Relaxed structures from a DFT study of these cases:
- H2 adsorbed on AlN(0001), with NH2 on three in four of the top Al atoms and NH3 on the rest, carrying the product of N-H* + Ru(acac)2(CO)2 → N-Ru(acac)(CO)2* + Hacac
- the reaction Ru(acac)(CO)2* + H2 → RuH(CO)2* + Hacac on AlN(0001), with NH2 on three in four of the top Al atoms and NH3 on the rest, carrying the product of N-H* + Ru(acac)2(CO)2 → N-Ru(acac)(CO)2* + Hacac

They can include metastable forms and reference structures, such as a clean host or a free molecule. Learned potentials proposed many of the starting structures, and made any amorphous part.

A slab (Al48C7H42N60O4Ru), relaxed in r2SCAN+rVV10 with the first 57 atoms held:
162
Lattice="10.7517 0 0 -5.3759 9.3113 0 0 0 32.5" pbc="T T F"
H 1.787 0.009 6
H -0.886 1.552 6
H 1.786 3.095 6
H 7.163 3.113 6
H 4.49 4.656 6
H 1.787 6.216 6
H 7.163 6.199 6
H -0.885 7.759 6
H 1.787 9.303 6
N 7.169 0.002 7.022
N 4.48 1.552 7.023
N 9.854 1.552 7.022
N 1.793 3.106 7.022
N 7.169 3.103 7.022
N -0.896 4.656 7.023
N 4.478 4.656 7.022
N -3.583 6.209 7.023
N 1.793 6.206 7.022
N -0.897 7.76 7.023
N 4.48 7.759 7.023
N -3.583 9.31 7.023
Al 3.621 0.063 7.587
Al 0.896 1.552 7.617
Al 6.199 1.552 7.587
Al 3.62 3.04 7.587
Al -1.755 3.167 7.587
Al 0.823 4.656 7.587
Al 6.272 4.656 7.617
Al -1.755 6.144 7.587
Al 3.62 6.271 7.587
Al 0.896 7.76 7.617
Al 6.199 7.759 7.587
Al 3.621 9.248 7.587
N 3.584 0 9.482
N 8.96 0 9.482
N 0.896 1.552 9.482
N 6.272 1.552 9.482
N -1.792 3.104 9.482
N 3.584 3.104 9.482
N 0.896 4.656 9.482
N 6.272 4.656 9.482
N -1.792 6.208 9.482
N 3.584 6.208 9.482
N -4.48 7.759 9.482
N 0.896 7.759 9.482
Al 1.792 0 10.07
Al 7.168 0 10.07
Al -0.896 1.552 10.07
Al 4.48 1.552 10.07
Al 1.792 3.104 10.07
Al 7.168 3.104 10.07
Al -0.896 4.656 10.07
Al 4.48 4.656 10.07
Al -3.584 6.208 10.07
Al 1.792 6.208 10.07
Al -0.896 7.759 10.07
Al 4.48 7.759 10.07
N -0.889 1.552 11.946
N 7.164 3.108 11.946
N 7.167 6.202 11.947
N 4.476 7.757 11.947
N 1.788 9.307 11.95
N 1.792 0.005 11.95
N 4.479 1.55 11.958
N 1.79 3.102 11.954
N -0.892 4.66 11.958
N 4.48 4.654 11.954
N 1.791 6.211 11.955
N -0.891 7.76 11.953
Al 8.957 3.102 12.549
Al 6.268 7.759 12.54
Al 8.959 0.002 12.558
Al 0.897 1.555 12.58
Al 6.276 1.552 12.562
Al 3.58 3.103 12.572
Al 0.905 4.658 12.576
Al 6.269 4.655 12.574
Al -1.794 6.213 12.563
Al 3.582 6.207 12.573
Al 0.897 7.758 12.59
Al -1.791 9.307 12.567
N 8.965 0.005 14.43
N 6.277 1.557 14.441
N 8.956 3.107 14.42
N 6.268 7.757 14.409
N 0.901 1.545 14.463
N 3.581 3.092 14.458
N 0.905 4.659 14.465
N 6.269 4.662 14.454
N -1.804 6.212 14.451
N 3.591 6.208 14.457
N 0.896 7.759 14.47
N -1.797 9.302 14.459
Al 4.484 1.541 15.006
Al -0.897 4.652 14.979
Al 7.147 6.222 15.026
Al 4.491 7.763 15.024
Al -3.598 9.289 15.028
Al 7.179 0.005 15.067
Al 9.849 1.561 15.056
Al 1.79 3.096 15.105
Al 7.176 3.111 15.065
Al 4.476 4.647 15.071
Al 1.807 6.218 15.107
Al -0.891 7.751 15.096
N 7.109 0.04 16.925
N -0.87 1.549 16.904
N 4.662 1.557 16.939
N 1.682 3.17 16.946
N 7.229 3.257 16.92
N 4.542 4.537 16.915
N -0.951 4.652 16.916
N -3.621 6.309 16.928
N 1.914 6.302 16.946
N -0.781 7.649 16.932
N 4.525 7.933 16.92
N -3.65 9.211 16.918
H 4.352 8.948 17.039
H 5.526 1.001 17.149
H -0.038 2.04 17.233
H 4.84 2.531 17.207
H 6.339 3.664 17.217
H -1.861 4.244 17.207
H -0.835 5.623 17.244
H -2.674 6.495 17.246
H 1.324 0.763 17.266
H -0.19 4.069 17.276
H 1.737 4.124 17.288
H 6.965 5.375 17.296
H 3.688 7.475 17.279
H 0.008 8.178 17.288
H 1.855 8.394 17.256
H 7.861 0.544 17.378
H 9.123 2.01 17.388
H 3.711 4.179 17.369
H 4.844 5.354 17.43
H -2.733 9.194 17.353
H 7.298 2.406 17.464
H 2.625 5.807 17.462
H 1.098 6.443 17.525
H 3.929 1.24 17.576
H 2.121 2.579 17.645
H -1.498 7.786 17.636
Ru 6.16 7.758 18.228
O 2.82 1.264 19.117
O -2.68 7.682 19.153
C 5.482 9.086 19.343
C 5.387 6.511 19.354
O -0.297 0.564 20.074
O 4.896 5.765 20.085
C 2.962 1.104 20.345
C -2.43 7.902 20.405
H 3.443 3.164 20.683
H -1.425 6.071 20.793
C -2.308 9.146 20.993
C 2.988 2.333 21.221
H -3.134 6.047 21.187
C -2.232 6.663 21.233
H 1.953 2.608 21.447
H -2.113 9.162 22.058
H 3.504 2.169 22.167
H -1.995 6.878 22.273

A slab (Al48C7H44N60O4Ru), relaxed in r2SCAN+rVV10 with the first 57 atoms held:
164
Lattice="10.7517 0 0 -5.3759 9.3113 0 0 0 32.5" pbc="T T F"
H 1.787 0.009 6
H -0.886 1.552 6
H 1.786 3.095 6
H 7.163 3.113 6
H 4.49 4.656 6
H 1.787 6.216 6
H 7.163 6.199 6
H -0.885 7.759 6
H 1.787 9.303 6
N 7.169 0.002 7.022
N 4.48 1.552 7.023
N 9.854 1.552 7.022
N 1.793 3.106 7.022
N 7.169 3.103 7.022
N -0.896 4.656 7.023
N 4.478 4.656 7.022
N -3.583 6.209 7.023
N 1.793 6.206 7.022
N -0.897 7.76 7.023
N 4.48 7.759 7.023
N -3.583 9.31 7.023
Al 3.621 0.063 7.587
Al 0.896 1.552 7.617
Al 6.199 1.552 7.587
Al 3.62 3.04 7.587
Al -1.755 3.167 7.587
Al 0.823 4.656 7.587
Al 6.272 4.656 7.617
Al -1.755 6.144 7.587
Al 3.62 6.271 7.587
Al 0.896 7.76 7.617
Al 6.199 7.759 7.587
Al 3.621 9.248 7.587
N 3.584 0 9.482
N 8.96 0 9.482
N 0.896 1.552 9.482
N 6.272 1.552 9.482
N -1.792 3.104 9.482
N 3.584 3.104 9.482
N 0.896 4.656 9.482
N 6.272 4.656 9.482
N -1.792 6.208 9.482
N 3.584 6.208 9.482
N -4.48 7.759 9.482
N 0.896 7.759 9.482
Al 1.792 0 10.07
Al 7.168 0 10.07
Al -0.896 1.552 10.07
Al 4.48 1.552 10.07
Al 1.792 3.104 10.07
Al 7.168 3.104 10.07
Al -0.896 4.656 10.07
Al 4.48 4.656 10.07
Al -3.584 6.208 10.07
Al 1.792 6.208 10.07
Al -0.896 7.759 10.07
Al 4.48 7.759 10.07
N -0.889 1.553 11.946
N 7.164 3.108 11.946
N 7.167 6.202 11.947
N 4.476 7.757 11.947
N 1.788 9.307 11.95
N 1.792 0.005 11.95
N 4.479 1.55 11.958
N 1.791 3.102 11.954
N -0.892 4.66 11.958
N 4.48 4.654 11.955
N 1.791 6.211 11.954
N -0.892 7.76 11.954
Al 8.957 3.102 12.549
Al 6.269 7.759 12.54
Al 8.959 0.002 12.556
Al 0.898 1.555 12.58
Al 6.276 1.552 12.562
Al 3.581 3.103 12.572
Al 0.906 4.658 12.577
Al 6.269 4.655 12.575
Al -1.794 6.213 12.564
Al 3.582 6.207 12.573
Al 0.897 7.758 12.589
Al -1.791 9.306 12.567
N 8.966 0.005 14.427
N 6.276 1.557 14.44
N 8.956 3.107 14.42
N 6.269 7.757 14.409
N 0.901 1.546 14.463
N 3.582 3.091 14.459
N 0.905 4.659 14.466
N 6.269 4.663 14.455
N -1.804 6.212 14.452
N 3.591 6.207 14.456
N 0.895 7.759 14.47
N -1.797 9.302 14.459
Al 4.484 1.541 15.008
Al -0.897 4.651 14.979
Al 7.147 6.222 15.027
Al 4.491 7.763 15.021
Al -3.599 9.29 15.028
Al 7.18 0.005 15.061
Al 9.849 1.561 15.055
Al 1.791 3.096 15.105
Al 7.176 3.111 15.066
Al 4.476 4.647 15.071
Al 1.807 6.219 15.108
Al -0.891 7.75 15.098
N 7.117 0.04 16.919
N -0.871 1.546 16.903
N 4.661 1.553 16.943
N 1.684 3.171 16.947
N 7.228 3.256 16.921
N 4.543 4.537 16.915
N -0.95 4.648 16.917
N -3.62 6.311 16.93
N 1.916 6.302 16.947
N -0.778 7.649 16.933
N 4.526 7.935 16.915
N -3.637 9.208 16.918
H 4.354 8.951 17.032
H 5.528 1.001 17.15
H -0.032 2.021 17.234
H 4.833 2.526 17.216
H 6.337 3.663 17.217
H -1.862 4.245 17.208
H -0.83 5.617 17.248
H -2.673 6.499 17.246
H 1.862 8.393 17.247
H 1.381 0.77 17.288
H -0.192 4.06 17.276
H 1.734 4.127 17.285
H 6.967 5.377 17.299
H 3.689 7.479 17.275
H 0.014 8.177 17.286
H -2.709 9.15 17.326
H 7.875 0.542 17.365
H 9.13 2.017 17.388
H 3.712 4.181 17.371
H 4.851 5.351 17.43
H 7.3 2.407 17.467
H 2.631 5.81 17.461
H 1.104 6.445 17.53
H 3.932 1.226 17.578
H 2.129 2.588 17.648
H -1.482 7.769 17.654
Ru 6.157 7.763 18.228
O 2.809 1.272 19.14
O -2.688 7.685 19.165
C 5.372 6.518 19.347
C 5.467 9.09 19.336
H 0.714 9.21 19.449
H 0.173 9.113 19.953
O 10.421 0.563 20.061
O 4.866 5.778 20.074
C 2.885 1.108 20.372
C -2.486 7.904 20.427
H 3.097 3.22 20.685
H -1.427 6.116 20.85
C -2.414 9.147 21.023
H -3.151 6.012 21.155
C 2.884 2.325 21.267
C -2.281 6.666 21.254
H 1.893 2.427 21.72
H 3.603 2.228 22.081
H -2.266 9.165 22.096
H -2.105 6.879 22.306

A slab (Al48C7H44N60O4Ru), relaxed in r2SCAN+rVV10 with the first 57 atoms held:
164
Lattice="10.7517 0 0 -5.3759 9.3113 0 0 0 32.5" pbc="T T F"
H 1.787 0.009 6
H -0.886 1.552 6
H 1.786 3.095 6
H 7.163 3.113 6
H 4.49 4.656 6
H 1.787 6.216 6
H 7.163 6.199 6
H -0.885 7.759 6
H 1.787 9.303 6
N 7.169 0.002 7.022
N 4.48 1.552 7.023
N 9.854 1.552 7.022
N 1.793 3.106 7.022
N 7.169 3.103 7.022
N -0.896 4.656 7.023
N 4.478 4.656 7.022
N -3.583 6.209 7.023
N 1.793 6.206 7.022
N -0.897 7.76 7.023
N 4.48 7.759 7.023
N -3.583 9.31 7.023
Al 3.621 0.063 7.587
Al 0.896 1.552 7.617
Al 6.199 1.552 7.587
Al 3.62 3.04 7.587
Al -1.755 3.167 7.587
Al 0.823 4.656 7.587
Al 6.272 4.656 7.617
Al -1.755 6.144 7.587
Al 3.62 6.271 7.587
Al 0.896 7.76 7.617
Al 6.199 7.759 7.587
Al 3.621 9.248 7.587
N 3.584 0 9.482
N 8.96 0 9.482
N 0.896 1.552 9.482
N 6.272 1.552 9.482
N -1.792 3.104 9.482
N 3.584 3.104 9.482
N 0.896 4.656 9.482
N 6.272 4.656 9.482
N -1.792 6.208 9.482
N 3.584 6.208 9.482
N -4.48 7.759 9.482
N 0.896 7.759 9.482
Al 1.792 0 10.07
Al 7.168 0 10.07
Al -0.896 1.552 10.07
Al 4.48 1.552 10.07
Al 1.792 3.104 10.07
Al 7.168 3.104 10.07
Al -0.896 4.656 10.07
Al 4.48 4.656 10.07
Al -3.584 6.208 10.07
Al 1.792 6.208 10.07
Al -0.896 7.759 10.07
Al 4.48 7.759 10.07
N -0.889 1.552 11.947
N 7.164 3.108 11.946
N 7.167 6.203 11.947
N 4.476 7.757 11.947
N 1.789 9.307 11.95
N 1.792 0.005 11.95
N 4.479 1.55 11.958
N 1.79 3.102 11.954
N -0.891 4.66 11.958
N 4.48 4.654 11.954
N 1.791 6.211 11.955
N -0.891 7.76 11.953
Al 8.958 3.102 12.549
Al 6.268 7.759 12.54
Al 8.959 0.002 12.559
Al 0.897 1.555 12.581
Al 6.277 1.552 12.562
Al 3.58 3.103 12.572
Al 0.906 4.658 12.576
Al 6.269 4.655 12.573
Al -1.794 6.213 12.563
Al 3.582 6.207 12.573
Al 0.897 7.758 12.59
Al -1.791 9.307 12.567
N 8.965 0.005 14.43
N 6.277 1.557 14.44
N 8.956 3.107 14.419
N 6.268 7.757 14.409
N 0.901 1.545 14.464
N 3.581 3.092 14.458
N 0.905 4.659 14.464
N 6.269 4.663 14.453
N -1.804 6.212 14.45
N 3.591 6.208 14.457
N 0.896 7.759 14.47
N -1.797 9.302 14.459
Al 4.484 1.541 15.005
Al -0.896 4.652 14.978
Al 7.148 6.221 15.024
Al 4.491 7.763 15.024
Al -3.597 9.288 15.03
Al 7.179 0.005 15.067
Al 9.849 1.561 15.058
Al 1.791 3.096 15.105
Al 7.176 3.112 15.063
Al 4.476 4.647 15.07
Al 1.806 6.218 15.108
Al -0.89 7.751 15.096
N 7.11 0.04 16.926
N -0.867 1.55 16.906
N 4.665 1.557 16.938
N 1.683 3.166 16.947
N 7.225 3.262 16.917
N 4.542 4.538 16.914
N -0.951 4.654 16.915
N -3.619 6.307 16.927
N 1.914 6.301 16.946
N -0.783 7.649 16.931
N 4.524 7.931 16.921
N -3.658 9.211 16.92
H 4.352 8.946 17.042
H 5.53 1.001 17.146
H -0.039 2.05 17.23
H 4.843 2.531 17.206
H 6.332 3.664 17.211
H -1.861 4.247 17.205
H -0.837 5.626 17.243
H -2.671 6.498 17.241
H 1.289 0.755 17.257
H -0.192 4.072 17.28
H 1.739 4.118 17.294
H 6.972 5.371 17.292
H 3.687 7.473 17.28
H 0.008 8.174 17.288
H 1.855 8.394 17.257
H 7.859 0.546 17.381
H 9.125 2.001 17.398
H 3.712 4.177 17.37
H 4.845 5.354 17.429
H -2.749 9.219 17.372
H 7.303 2.415 17.465
H 2.625 5.804 17.46
H 1.099 6.44 17.527
H 3.934 1.241 17.577
H 2.123 2.571 17.642
H -1.503 7.798 17.63
Ru 6.159 7.751 18.229
O 2.835 1.257 19.115
O -2.68 7.683 19.151
C 5.392 6.499 19.352
C 5.487 9.075 19.351
H 8.457 3.341 19.593
H 8.93 2.903 19.965
O -0.287 0.548 20.091
O 4.901 5.75 20.082
C 3.01 1.097 20.339
C -2.426 7.896 20.403
H 3.699 3.092 20.694
H -1.458 6.047 20.794
C -2.275 9.139 20.989
C 3.104 2.332 21.202
H -3.165 6.056 21.187
C -2.252 6.655 21.233
H 2.095 2.736 21.324
H -2.067 9.153 22.051
H 3.515 2.134 22.191
H -2.013 6.867 22.273

A slab (Al48C7H42N60O4Ru), relaxed in r2SCAN+rVV10 with the first 57 atoms held:
162
Lattice="10.7517 0 0 -5.3759 9.3113 0 0 0 32.5" pbc="T T F"
H 1.787 0.009 6
H -0.886 1.552 6
H 1.786 3.095 6
H 7.163 3.113 6
H 4.49 4.656 6
H 1.787 6.216 6
H 7.163 6.199 6
H -0.885 7.759 6
H 1.787 9.303 6
N 7.169 0.002 7.022
N 4.48 1.552 7.023
N 9.854 1.552 7.022
N 1.793 3.106 7.022
N 7.169 3.103 7.022
N -0.896 4.656 7.023
N 4.478 4.656 7.022
N -3.583 6.209 7.023
N 1.793 6.206 7.022
N -0.897 7.76 7.023
N 4.48 7.759 7.023
N -3.583 9.31 7.023
Al 3.621 0.063 7.587
Al 0.896 1.552 7.617
Al 6.199 1.552 7.587
Al 3.62 3.04 7.587
Al -1.755 3.167 7.587
Al 0.823 4.656 7.587
Al 6.272 4.656 7.617
Al -1.755 6.144 7.587
Al 3.62 6.271 7.587
Al 0.896 7.76 7.617
Al 6.199 7.759 7.587
Al 3.621 9.248 7.587
N 3.584 0 9.482
N 8.96 0 9.482
N 0.896 1.552 9.482
N 6.272 1.552 9.482
N -1.792 3.104 9.482
N 3.584 3.104 9.482
N 0.896 4.656 9.482
N 6.272 4.656 9.482
N -1.792 6.208 9.482
N 3.584 6.208 9.482
N -4.48 7.759 9.482
N 0.896 7.759 9.482
Al 1.792 0 10.07
Al 7.168 0 10.07
Al -0.896 1.552 10.07
Al 4.48 1.552 10.07
Al 1.792 3.104 10.07
Al 7.168 3.104 10.07
Al -0.896 4.656 10.07
Al 4.48 4.656 10.07
Al -3.584 6.208 10.07
Al 1.792 6.208 10.07
Al -0.896 7.759 10.07
Al 4.48 7.759 10.07
N 7.164 3.106 11.948
N 4.483 4.656 11.949
N 1.787 6.211 11.948
N 7.169 6.203 11.947
N 1.792 0.005 11.953
N -0.893 1.548 11.952
N 4.479 1.55 11.959
N 1.789 3.101 11.951
N -0.893 4.657 11.955
N -0.892 7.765 11.955
N 4.477 7.76 11.95
N 1.793 9.307 11.951
Al 6.271 7.757 12.545
Al 3.582 -0.001 12.572
Al 6.278 1.548 12.566
Al 0.894 1.554 12.578
Al 3.581 3.107 12.561
Al 8.958 3.101 12.557
Al 0.902 4.657 12.569
Al 6.272 4.655 12.572
Al -1.789 6.213 12.561
Al 3.578 6.207 12.562
Al 0.899 7.76 12.586
Al 3.582 9.309 12.576
N 6.278 1.546 14.445
N -1.793 3.103 14.431
N 3.581 3.106 14.44
N 6.273 4.663 14.45
N -1.788 6.218 14.443
N 3.575 6.206 14.436
N 6.275 7.752 14.417
N 3.572 0.008 14.473
N 0.895 1.545 14.461
N 0.902 4.651 14.455
N 0.899 7.762 14.46
N 3.592 9.301 14.465
Al 4.487 1.563 14.998
Al -0.898 4.66 14.99
Al 7.163 6.212 15.038
Al 4.498 7.732 15.024
Al -3.599 9.289 15.039
Al 9.85 1.554 15.064
Al 1.791 3.094 15.076
Al 7.169 3.112 15.072
Al 4.48 4.661 15.054
Al 1.786 6.209 15.091
Al -0.885 7.773 15.091
Al 1.805 9.307 15.098
N 7.107 0.076 16.949
N 9.888 1.46 16.913
N 4.617 1.72 16.94
N 1.715 3.103 16.936
N 7.241 3.231 16.908
N -0.932 4.557 16.922
N 4.485 4.596 16.91
N 1.803 6.169 16.933
N -3.492 6.328 16.92
N 4.533 7.722 16.937
N -0.825 7.85 16.914
N -3.792 9.218 16.93
H 0.796 0.551 17.094
H -2.56 6.715 17.1
H 4.232 8.674 17.143
H 5.554 1.389 17.208
H 4.54 2.743 17.165
H -1.781 4.018 17.201
H -0.076 4.065 17.219
H 3.657 5.073 17.265
H 5.249 5.125 17.314
H 3.787 7.104 17.255
H -0.145 7.238 17.349
H 0.901 8.898 17.282
H 8.994 1.418 17.382
H -0.34 2.169 17.409
H 1.672 2.206 17.399
H 7.393 2.345 17.377
H 2.468 3.596 17.401
H 6.455 3.644 17.389
H -0.981 5.433 17.434
H 7.324 5.423 17.382
H 2.356 0.221 17.507
H 3.954 1.2 17.501
H 1.494 5.392 17.496
H 1.766 7.017 17.478
H -1.483 8.12 17.635
H 2.48 9.178 17.591
Ru 6.212 7.666 18.246
O -2.664 8.062 19.148
O -2.399 5.188 19.339
C 5.629 6.312 19.375
C 5.389 8.879 19.389
O 10.255 0.29 20.127
O 5.259 5.508 20.11
C -2.333 7.942 20.401
H 4.14 0.45 20.528
C -2.3 5.437 20.548
H 2.462 0.585 21.035
H -1.839 3.404 21.048
C -2.22 6.762 21.1
C -2.032 9.25 21.078
C -2.264 4.284 21.528
H 7.456 4.049 21.809
H -1.723 9.131 22.114
H -1.994 6.841 22.155
H -1.718 4.521 22.441

A slab (Al48C2H36N60O2Ru), relaxed in r2SCAN+rVV10 with the first 57 atoms held:
149
Lattice="10.7517 0 0 -5.3759 9.3113 0 0 0 32.5" pbc="T T F"
H 1.787 0.009 6
H -0.886 1.552 6
H 1.786 3.095 6
H 7.163 3.113 6
H 4.49 4.656 6
H 1.787 6.216 6
H 7.163 6.199 6
H -0.885 7.759 6
H 1.787 9.303 6
N 7.169 0.002 7.022
N 4.48 1.552 7.023
N 9.854 1.552 7.022
N 1.793 3.106 7.022
N 7.169 3.103 7.022
N -0.896 4.656 7.023
N 4.478 4.656 7.022
N -3.583 6.209 7.023
N 1.793 6.206 7.022
N -0.897 7.76 7.023
N 4.48 7.759 7.023
N -3.583 9.31 7.023
Al 3.621 0.063 7.587
Al 0.896 1.552 7.617
Al 6.199 1.552 7.587
Al 3.62 3.04 7.587
Al -1.755 3.167 7.587
Al 0.823 4.656 7.587
Al 6.272 4.656 7.617
Al -1.755 6.144 7.587
Al 3.62 6.271 7.587
Al 0.896 7.76 7.617
Al 6.199 7.759 7.587
Al 3.621 9.248 7.587
N 3.584 0 9.482
N 8.96 0 9.482
N 0.896 1.552 9.482
N 6.272 1.552 9.482
N -1.792 3.104 9.482
N 3.584 3.104 9.482
N 0.896 4.656 9.482
N 6.272 4.656 9.482
N -1.792 6.208 9.482
N 3.584 6.208 9.482
N -4.48 7.759 9.482
N 0.896 7.759 9.482
Al 1.792 0 10.07
Al 7.168 0 10.07
Al -0.896 1.552 10.07
Al 4.48 1.552 10.07
Al 1.792 3.104 10.07
Al 7.168 3.104 10.07
Al -0.896 4.656 10.07
Al 4.48 4.656 10.07
Al -3.584 6.208 10.07
Al 1.792 6.208 10.07
Al -0.896 7.759 10.07
Al 4.48 7.759 10.07
N 7.165 3.106 11.948
N 4.481 4.657 11.949
N 1.787 6.212 11.948
N 7.168 6.203 11.948
N 4.477 7.76 11.949
N 1.792 0.004 11.953
N -0.892 1.548 11.951
N 4.48 1.551 11.961
N 1.79 3.099 11.95
N -0.892 4.656 11.955
N -0.893 7.766 11.953
N 1.792 9.307 11.952
Al 6.268 7.758 12.548
Al 6.279 1.549 12.567
Al 0.895 1.552 12.579
Al 3.581 3.108 12.562
Al 8.958 3.099 12.556
Al 0.906 4.657 12.564
Al 6.27 4.654 12.57
Al -1.788 6.214 12.557
Al 3.578 6.209 12.565
Al 0.897 7.761 12.586
Al -1.794 9.31 12.573
Al 3.583 9.309 12.576
N 6.28 1.551 14.449
N -1.79 3.102 14.432
N 3.582 3.107 14.445
N 0.908 4.647 14.447
N 6.27 4.658 14.448
N -1.785 6.217 14.438
N 3.571 6.207 14.439
N 6.271 7.752 14.419
N 3.575 0.007 14.474
N 0.897 1.543 14.462
N 0.893 7.763 14.462
N 3.589 9.306 14.461
Al 4.488 1.562 14.994
Al -0.891 4.657 14.968
Al 7.161 6.212 15.024
Al 4.489 7.738 15.045
Al -3.598 9.284 15.048
Al 9.853 1.55 15.068
Al 1.794 3.091 15.075
Al 7.175 3.115 15.075
Al 4.478 4.666 15.057
Al 1.781 6.21 15.091
Al -0.888 7.77 15.097
Al 1.805 9.306 15.091
N 7.11 0.076 16.945
N 9.877 1.445 16.915
N 4.641 1.721 16.938
N 1.718 3.09 16.936
N 7.255 3.247 16.925
N -0.89 4.56 16.908
N 4.483 4.594 16.916
N -3.457 6.243 16.901
N 1.675 6.162 16.923
N 4.551 7.715 16.928
N -0.887 7.846 16.934
N -3.753 9.197 16.941
H 0.774 0.457 17.091
H -2.505 6.581 17.051
H 5.585 1.409 17.202
H 4.549 2.743 17.165
H -1.751 4.061 17.206
H -0.032 4.05 17.181
H 4.312 8.661 17.214
H 3.633 5.025 17.273
H 5.212 5.163 17.334
H 7.315 5.29 17.26
H -0.848 5.48 17.339
H 3.825 7.104 17.286
H 0.891 8.921 17.277
H 2.355 0.373 17.44
H 8.983 1.275 17.355
H 1.532 2.212 17.397
H 7.449 2.354 17.368
H 2.502 3.494 17.434
H 6.407 3.578 17.37
H -0.175 7.321 17.425
H 3.999 1.19 17.51
H -0.432 2.158 17.475
H 1.573 5.326 17.478
H 1.836 6.955 17.522
H 2.486 9.038 17.521
H -1.614 8.114 17.582
Ru 6.337 7.593 18.306
H -3.002 7.634 19.076
C 5.869 6.248 19.472
C -5.039 8.837 19.521
O 5.608 5.413 20.224
O -0.015 0.309 20.291
